Σ21 (4-21)[11-2] symmetric tilt grain boundary in fcc Ag | PBEsol + Landauer transport (remark: the same calculation in r2SCAN missed its lab check) | resistance-area product: 0.113 fΩ m² | mean electron reflectivity: 9.02 % | Landauer–Büttiker conductance per unit area: 0.7999 ×10¹⁵ S/m²
F_O defect in a-In-Ga-Zn-O with a cation ratio of In:Ga:Zn = 4:1:1, average over sites | DFT-HSE06 (remark: a learned potential made the glass; not checked against measurements; the sites that gave a value needn't be typical) | O vacancy filling energy relative to ½F2 (q = 0 empty, q = +1 filled, EF at the CBM, negative if exothermic): -4.72 eV | O vacancy filling energy relative to ½F2 (q = +2 empty, q = +1 filled, EF at the CBM, negative if exothermic): -3.99 eV
InGaZnO4 (amorphous, low density, 5.53 g/cm³), O atom (bonded to 1 In and 2 Ga; to 2 In and 2 Ga without the defect; 3.94 Å from the defect) at an O vacancy holding one H (charge -1; as H on metal; the missing O was bonded to 2 In, 1 Ga and 1 Zn; nearest metals Zn at 1.9 Å, Ga at 2.0 Å, In at 2.6 Å, In at 2.8 Å and Ga at 3.2 Å) | DFT-r2SCAN (remark: not checked against measurements; a learned potential made the glass; metals trap two of the electrons, and in HSE06 such forms are almost never as stable as charge +1; without the cell's charged background, about 0.2 eV higher per unit of positive charge; with the core hole its sign may differ) | initial-state O 1s core-level binding energy shift relative to the O average in the defect-free film: -0.05 eV | initial-state O 1s core-level binding energy shift relative to the same atom in the defect-free structure: -0.11 eV
Si, Zn at a substitutional site neighboring a single vacancy (Zn_Si–V_Si), charge -2, spin 1, about C3v symmetry, nucleus: Si with 4 Si at 2.35 to 2.37 Å, 2.37 Å from the atom with the most spin, mean of 6 alike | r2SCAN on HSE06 geometries | atomic spin population (Voronoi partitioning): 0.039 electrons
palladium impurity at the CSL Σ3 (111)[1-10] symmetric tilt boundary in face-centred cubic copper, lowest-energy site, one solute atom per 0.66 nm² | DFT-r2SCAN | smallest Pd-Cu spacing around the Pd solute: 2.57 Å | Bader charge of solute Pd: -0.41 e | Voronoi volume of the Pd solute: 12.0 Å³
Y5Si3H in #193, relaxed using the r2SCAN functional | DFT-PBEsol (remark: a lower, magnetic state may exist) | ballistic-limit conductance per cross-sectional area, current crossing the (0001) plane: 0.314 ×10¹⁵ S/m² | ballistic-limit conductance per cross-sectional area, current crossing the (10-10) plane: 0.213 ×10¹⁵ S/m² | ballistic-limit conductance per cross-sectional area, current crossing the (11-20) plane: 0.215 ×10¹⁵ S/m² | ballistic-limit conductance per cross-sectional area, current crossing the (10-11) plane: 0.282 ×10¹⁵ S/m²
monoclinic (P21/c) Hf0.5Zr0.5O2 with Ge on 6.25% of the cation sites, stress-free, one quasi-random Hf15Zr15Ge2O64 cell | DFT (LDA) | ⟨ε^S⟩, static relative permittivity: 18.5 | smallest principal component of the clamped static dielectric tensor: 15.4 | middle principal static relative permittivity at fixed strain: 19.0 | greatest principal value of the static relative permittivity tensor at zero strain change: 21.0
gaseous LaHCl2, name: dichlorohydridolanthanum | binary-encounter-Bethe (BEB) theory on Hartree-Fock orbitals with an ωB97M-V threshold (remark: not checked against measurements; Hartree-Fock's electronic state may differ from DFT's) | Maxwellian EII rate coefficient at kT_e = 2 eV: 4e-16 m³/s | Maxwellian EII rate coefficient at kT_e = 3 eV: 3.2e-15 m³/s | Maxwellian EII rate coefficient at kT_e = 5 eV: 2e-14 m³/s | Maxwellian EII rate coefficient at kT_e = 10 eV: 9.6e-14 m³/s
SiH3(NMe2) adsorbed on bare MgO(100), molecular adsorption, coverage 0.71 nm⁻² | ωB97M-V//r2SCAN+rVV10 (remark: not checked against measurements) | binding energy to the surface (negative if bound): -1.17 eV
cleavage of the Si–N bond in the silicon nitride model cluster Si(OH)3-NH2 by aqueous OH⁻ in the presence of N(CH3)4⁺, with 3 extra water molecules treated explicitly, 1 mol L⁻¹ preassembled etchant, via an associative pathway | ωB97M-V/C-PCM//B3LYP-D4 (remark: this method missed its lab check; ωB97M-V's Si-N barriers are far below those from measured etch rates) | activation free energy at 25 °C (largest rise from the reactants or any earlier minimum): 61.8 kJ/mol | per-bond log10 TST rate (rate in s⁻¹) for 1 M preassociated etchant at T = 25 °C: 2.0
amorphous In-Ga-Zn-O (In:Ga:Zn = 10:1:1), O atom (bonded to 2 In and 1 Ga; to 3 In and 1 Ga without the defect; 2.27 Å from the defect) at an O vacancy (charge 0; the missing O was bonded to 2 In and 1 Ga; nearest metals In at 1.7 Å, In at 1.8 Å, Ga at 2.2 Å, In at 3.6 Å and Zn at 3.8 Å) | DFT-r2SCAN (remark: not checked against measurements; a learned potential made the glass; it may ionize in a larger cell; with the core hole its sign may differ) | initial-state O 1s core-level binding energy shift relative to the O average in the defect-free film: 0.40 eV | initial-state O 1s core-level binding energy shift relative to the same atom in the defect-free structure: 0.24 eV
(110) face of bare molybdenum, ordered monolayer of the alkyne C6H10 (R-C≡CH → RCC* + ½ H2, R = butyl), areal density 4.77 nm⁻², 1-molecule supercell | r2SCAN+rVV10 on rev-vdW-DF2 geometries (remark: not checked against measurements) | energy of reaction per attached molecule starting from the unfunctionalised substrate and the gas (negative if downhill): -3.88 eV | surface work function prior to functionalisation: 4.76 eV
Al2O3 in #167, corundum prototype, [10-1-1] tensile test, uniaxial stress state | DFT-PBEsol (remark: the same calculation in r2SCAN missed its lab check) | ideal tensile strength (ITS, first local maximum in true stress): 20.0 GPa
ZrSiO4 in #141, Zr monovacancy (V_Zr), charge -2, atom: Zr with 7 O at 1.96 to 2.24 Å, 3.6 Å from the defect | r2SCAN ΔSCF (remark: such values missed their lab check, which had only other elements) | Zr 3d core-electron binding energy shift (ΔCEBE) relative to the pristine lattice: -0.69 eV | Zr 3d initial-state CLS vs. defect-free bulk: -0.77 eV | core-hole screening component of the zirconium 3d XPS chemical shift vs. the defect-free crystal: 0.08 eV
single Mo adatom on a free monolayer of MoS2, with one top S in 16 missing, unreacted adsorbed state | HSE06+D3(BJ)//r2SCAN+rVV10 (remark: the same calculation in r2SCAN+rVV10 missed its lab check) | adatom adsorption energy vs. free atom, sign chosen so that positive means bound: 4.23 eV
NiYSi in #62, DFT-r2SCAN optimised structure, b0 < a0 < c0 | DFT-r2SCAN | ballistic-limit conductance per cross-sectional area, current crossing the (111) plane: 0.547 ×10¹⁵ S/m²